Simulation summary

Formula  System  Theory  Remark  Result
amorphous InGaZnO4  O atom (bonded to 1 In, 1 Ga and 3 Zn; 3.19 Å from the defect) at an O vacancy holding one H (charge +1; as H on metal; the missing O was bonded to 1 Ga and 3 Zn; nearest metals Zn at 1.8 Å, Zn at 1.9 Å, Zn at 2.6 Å, Ga at 3.0 Å and In at 3.4 Å)  LAK on r2SCAN geometries  such values missed their lab check; a learned potential made the glass  C_Q(¹⁷O) -2.67 MHz
amorphous mixed oxide of indium, gallium and zinc in the atomic proportions 2:1:3  O atom (bonded to 2 In, 1 Ga and 1 Zn; 3.08 Å from the defect) at interstitial H (charge -1; as a hydroxyl; nearest metals Zn at 2.4 Å, Ga at 2.5 Å, In at 2.7 Å, In at 2.7 Å and In at 2.7 Å)  r²SCAN  such values missed their lab check; a learned potential made the glass; metals trap two of the electrons, and in HSE06 such forms are almost never as stable as charge +1; includes a lasting rearrangement of the glass  C_Q(¹⁷O) -2.23 MHz; η (EFG) 0.32
amorphous mixed oxide of indium, gallium and zinc in the atomic proportions 5:1:3  O atom (bonded to 3 In and 1 Zn; 2.98 Å from the defect) at an O vacancy holding one H (charge +1; as H on metal; the missing O was bonded to 2 In, 1 Ga and 1 Zn; nearest metals In at 2.0 Å, In at 2.2 Å, Zn at 2.5 Å, Ga at 2.8 Å and Zn at 3.6 Å)  r²SCAN  such values missed their lab check; a learned potential made the glass; the structure isn't a minimum in HSE06; the sign means little, as η is near 1  C_Q(¹⁷O) -1.40 MHz; η (EFG) 0.98
amorphous mixed oxide of indium, gallium and zinc in the atomic proportions 1:3:2  O atom (bonded to 3 Ga at 1.82 to 2.03 Å), defect-free, quenched sample 7  r²SCAN  such values missed their lab check; a learned potential made the glass  C_Q(¹⁷O) 5.50 MHz; η (EFG) 0.46
amorphous indium zinc oxide with an atomic In:Zn ratio of 1:3  O atom (bonded to 4 Zn; 3.24 Å from the defect) at an O vacancy holding one H (charge +1; as H on metal; the missing O was bonded to 2 In and 1 Zn; nearest metals Zn at 1.8 Å, In at 2.1 Å, Zn at 2.7 Å, In at 2.7 Å and Zn at 2.9 Å)  r²SCAN  such values missed their lab check; a learned potential made the glass; includes a lasting rearrangement of the glass  C_Q(¹⁷O) -2.54 MHz; η (EFG) 0.51
amorphous indium zinc oxide with an atomic In:Zn ratio of 1:1  O atom (bonded to 3 In and 1 Zn; 3.54 Å from the defect) at interstitial H (charge +1; as a hydroxyl; nearest metals Zn at 2.5 Å, In at 2.6 Å, In at 2.6 Å, Zn at 2.6 Å and Zn at 2.9 Å)  r²SCAN  such values missed their lab check; a learned potential made the glass; includes a lasting rearrangement of the glass  C_Q(¹⁷O) 2.98 MHz; η (EFG) 0.79
amorphous mixed oxide of indium, gallium and zinc in the atomic proportions 1:4:1  O atom (bonded to 3 Ga at 1.87 to 2.03 Å), defect-free, quenched sample 2  r²SCAN  such values missed their lab check; a learned potential made the glass; the sign means little, as η is near 1  C_Q(¹⁷O) -4.11 MHz; η (EFG) 0.95
amorphous In-Ga-Zn oxide (In:Ga:Zn = 1:1:4)  O atom (bonded to 2 Ga and 1 Zn at 1.84 to 2.02 Å), defect-free, quenched sample 4  r²SCAN  such values missed their lab check; a learned potential made the glass  C_Q(¹⁷O) 3.72 MHz; η (EFG) 0.29